Calculated properties

rearranged form of amorphous HfO2 with F, recoil ejection of HfF from the surface, kick along the outward normal to the group HfF as a whole with ligands that it shared with its neighbours, which has 4 Hf-O, 2 Hf-F and 1 F-Hf bonds to the surface and whose Hf lies 3.49 Å below the highest atom, 1.19 nm² cell at 0 K, one trajectory after a recoil of 26.12 eV / r2SCAN molecular dynamics (remark: a learned potential made the glass) / gain in potential energy (at 231.98 fs) 16.21 eV / gain in potential energy (at 260.64 fs) 16.15 eV / gain in potential energy (at 292.29 fs) 17.01 eV